an isolated Bi adatom on Os(0001) was studied in transition-state theory on r²SCAN+rVV10 (remark: this method missed its lab check on barriers), where its rate per path of hopping in the easiest direction (25 °C) equals 2e+09 s⁻¹, its rate per path of hopping in the easiest direction (100 °C) equals 7.1e+09 s⁻¹ and its rate per path of hopping in the easiest direction (250 °C) equals 3.1e+10 s⁻¹.
Within ωB97M-V//PBE0-D3(BJ), the gas-phase reaction CuCp(NCMe) → CuCp + MeCN (NCMe: acetonitrile) (remark: this method missed its lab check; unsure, as CCSD(T) disagrees) is found to have a Gibbs energy of reaction at 700 K and 1 bar of 34 kJ/mol.
An O atom (in C11H10Co2O5; bonded to C; one of 3 alike) of the adsorbed product of the step CCTBA → CO* + C11H10Co2O5* (CCTBA dissociates at its Co-C bond) on pristine monoclinic HfO2(-111) (adsorption density 0.76 nm⁻²) was studied in r²SCAN+rVV10 (remark: the product may have lower forms), where its bond length O-C equals 1.14 Å and its height above the adsorbate-free surface's top heavy atom equals 3.8 Å.
a single Ag adatom at an A step (with a square microfacet) of Zr(0001) was studied in DFT (PBEsol) (remark: the same calculation in r2SCAN+rVV10 missed its lab check on metal adatoms), where its adsorption energy at the step's foot, from the free atom (negative if bound) equals -3.682 eV.